Simulation summary

At the PET-OMat-S (machine-learned potential) level, a two-dimensional (2D) nanosheet of S1 Sn1 (in-plane εxx = εyy = +0.75%) shows an elastic strain energy of 0.682 meV atom⁻¹ and an average in-plane stress (tensile positive) of 0.325 N/m.

At the PET-OMAD-S (machine-learned potential) level, SiO2 (P6222) (+0.75% shear strain between [1-100] and [11-20]) shows an elastic strain energy of 0.123 meV atom⁻¹ and a shear stress τ of 0.389 GPa.

At the SevenNet-0 (machine-learned potential) level, Hf2 Mg1 O5 (Cmcm, no. 63) (uniaxially strained by -2.4% along [010], zero transverse strain) shows an elastic strain energy of 6.076 meV atom⁻¹ and a uniaxial tensile stress (negative in compression) of -6.030 GPa.

According to CHGNet 0.3.0+D3(BJ) (machine-learned potential), ordered In₀.₅Al₀.₅P (P-4m2, no. 115) (+1% biaxial strain parallel to (001)) has an elastic strain energy of 0.657 meV atom⁻¹ and a mean in-plane stress σ∥ (positive = tensile) of 0.396 GPa.

At the rev-vdW-DF2 level, Mo1 Nb3 Se8 (Pmm2, no. 25) (+1.5% biaxial strain parallel to (010)) (remark: doubtful) shows an elastic strain energy of 4.374 meV atom⁻¹.

According to PET-MAD-S 1.6 (machine-learned potential), CuIn3As2Se2 (P-4m2) (+3% uniaxial strain along [110]) has an elastic strain energy of 2.938 meV atom⁻¹ and a uniaxial tensile stress (negative in compression) of 1.242 GPa.

According to CHGNet 0.3.0 (machine-learned potential), ordered Ta₀.₂₅Nb₀.₇₅C (P-6m2, no. 187) ((0001)-plane biaxial strain: +2.4%, cell clamped out of plane) has an elastic strain energy of 23.77 meV atom⁻¹ and a mean in-plane stress σ∥ (positive = tensile) of 11.77 GPa.

At the MEAM (force field) level, Co4 Mn3 (R-3m, no. 166) ((0001)-plane biaxial strain: -3%, cell clamped out of plane) shows an elastic strain energy of 28.76 meV atom⁻¹ and a mean in-plane stress σ∥ (positive = tensile) of -14.54 GPa.

At the DFT-PBE level, tetragonal BaTiO3 (P4mm) (-1.2% biaxial strain in the (001) plane) shows an elastic strain energy of 2.611 meV atom⁻¹ and a mean in-plane stress σ∥ (positive = tensile) of -2.535 GPa.

At the DFT-PBEsol level, As3 Ga1 In4 Sb2 (Cm, no. 8) (+1.6% biaxial strain parallel to (010)) shows an elastic strain energy of 4.618 meV atom⁻¹ and a mean in-plane stress σ∥ (positive = tensile) of 1.578 GPa.

According to PET-OMat-S (machine-learned potential), Li2 O3 Te1 (Cc, no. 9) (+0.5% biaxial strain parallel to (100)) has an elastic strain energy of 0.175 meV atom⁻¹ and a mean in-plane stress σ∥ (positive = tensile) of 0.418 GPa.

At the Stillinger-Weber (force field) level, Hg1 S3 Te1 Zn3 (Cm, no. 8) (+0.75% [001] uniaxial strain) shows an elastic strain energy of 0.327 meV atom⁻¹ and a uniaxial tensile stress (negative in compression) of 0.605 GPa.

At the GFN1-xTB (tight binding) level, Pb4SeTe3 (R-3m) (+3% uniaxial strain along [11-20], other dimensions held) shows an elastic strain energy of 12.82 meV atom⁻¹ and a uniaxial tensile stress (negative in compression) of 4.630 GPa.

According to DFT-r2SCAN, Pb3CdSn2S6 (Cmmm) (+1.5% biaxial strain in the (100) plane, other dimensions held) has an elastic strain energy of 4.621 meV atom⁻¹ and a mean in-plane stress σ∥ (positive = tensile) of 1.960 GPa.

At the MACE-MPA-0+D3(BJ) (machine-learned potential) level, 2H-WSe₂ (-1.2% [0001] uniaxial strain) shows an elastic strain energy of 0.820 meV atom⁻¹ and a uniaxial tensile stress (negative in compression) of -1.097 GPa.

According to DFT (LDA), Mo1 S1 Se1 (P-6m2, no. 187) (+2% biaxial strain parallel to (0001)) has an elastic strain energy of 10.97 meV atom⁻¹ and a mean in-plane stress σ∥ (positive = tensile) of 4.973 GPa.

At the DFT-r2SCAN level, In2TeS (Fmmm) (+1% biaxial strain in the (001) plane) shows an elastic strain energy of 0.966 meV atom⁻¹ and a mean in-plane stress σ∥ (positive = tensile) of 0.538 GPa.

According to DFT-PBE, a two-dimensional (2D) nanosheet of Hf1 S2 Se2 Zr1 (in-plane εxx = εyy = +2%) has an elastic strain energy of 8.049 meV atom⁻¹ and an average in-plane stress (tensile positive) of 1.592 N/m.

According to PET-MAD-S 1.6 (machine-learned potential), PtSn4 (Ccce) (-3.6% biaxial strain in the (001) plane) has an elastic strain energy of 23.99 meV atom⁻¹ and a mean in-plane stress σ∥ (positive = tensile) of -4.831 GPa.

According to PET-OMat-S+D3(BJ) (machine-learned potential), β-Li₃VO₄ (+1.5% biaxial strain parallel to (001)) has an elastic strain energy of 1.950 meV atom⁻¹ and a mean in-plane stress σ∥ (positive = tensile) of 1.927 GPa.

At the GFN1-xTB (tight binding) level, Ge7 Si1 Sn4 (P3m1, no. 156) (-1.6% biaxial strain parallel to (0001)) shows an elastic strain energy of 4.593 meV atom⁻¹ and a mean in-plane stress σ∥ (positive = tensile) of -1.578 GPa.

According to DFT-PBEsol, Al1 Cu2 In1 O4 (P-3m1, no. 164) (-1.5% biaxial strain parallel to (10-10)) (remark: doubtful) has an elastic strain energy of 6.351 meV atom⁻¹ and a mean in-plane stress σ∥ (positive = tensile) of -5.173 GPa.

At the SevenNet-0 (machine-learned potential) level, Br1 Cl2 Na3 (I4/mmm, no. 139) ((110)-plane biaxial strain: +3%, cell clamped out of plane) shows an elastic strain energy of 6.614 meV atom⁻¹ and a mean in-plane stress σ∥ (positive = tensile) of 1.315 GPa.

According to DFT-PBEsol, ordered Sc₀.₅Al₀.₅N (Pna2₁, no. 33) (-1.5% biaxial strain parallel to (100)) has an elastic strain energy of 2.396 meV atom⁻¹ and a mean in-plane stress σ∥ (positive = tensile) of -2.129 GPa.

At the PET-MAD-S 1.6 (machine-learned potential) level, Cd2SeTe (R-3m) (+2.4% biaxial strain in the (0001) plane, other dimensions held) shows an elastic strain energy of 11.11 meV atom⁻¹ and a mean in-plane stress σ∥ (positive = tensile) of 2.758 GPa.

At the DFT-r2SCAN level, Ni3 Pb2 S2 (R-3m, no. 166) (+1% biaxial strain parallel to (0001)) shows an elastic strain energy of 0.960 meV atom⁻¹ and a mean in-plane stress σ∥ (positive = tensile) of 0.994 GPa.

At the DFT (LDA) level, ordered ZnSe₀.₇₅Te₀.₂₅ (Cm, no. 8) (+2% [010] uniaxial strain) shows an elastic strain energy of 2.287 meV atom⁻¹ and a uniaxial tensile stress (negative in compression) of 1.573 GPa.

According to MACE-MPA-0 (machine-learned potential), Ge1 N2 O1 Si1 (P2₁, no. 4) (-2% biaxial strain parallel to (100)) has an elastic strain energy of 6.892 meV atom⁻¹ and a mean in-plane stress σ∥ (positive = tensile) of -4.257 GPa.

According to PBE+D3(BJ), Pt1 S2 (P-3m1, no. 164) ((0001)-plane biaxial strain: +1.6%, cell clamped out of plane) has an elastic strain energy of 7.967 meV atom⁻¹ and a mean in-plane stress σ∥ (positive = tensile) of 4.455 GPa.

At the PET-OMat-S (machine-learned potential) level, FeAu7 (I4/mmm) (+2% uniaxial strain along [110], other dimensions held) shows an elastic strain energy of 2.998 meV atom⁻¹ and a uniaxial tensile stress (negative in compression) of 2.689 GPa.

According to DFT-PBEsol, Ba2 O6 Ti1 Zr1 (Pmm2, no. 25) (uniaxially strained by +1.6% along [100], zero transverse strain) has an elastic strain energy of 2.965 meV atom⁻¹ and a uniaxial tensile stress (negative in compression) of 4.517 GPa.

At the PBEsol+D3 level, Cd5 O6 Zn1 (P-3m1, no. 164) (+1.5% biaxial strain parallel to (0001)) shows an elastic strain energy of 3.298 meV atom⁻¹ and a mean in-plane stress σ∥ (positive = tensile) of 2.886 GPa.